Computed values

At the HSE level, the indium gallium aluminum telluride InGaAl2Te6 (P21, monoclinic) shows a theoretical band-gap energy of 2.1 eV.
At the HSE level, NaMgZnBeScSe5 (P1, triclinic) shows a theoretical band-gap energy of 2.3 eV.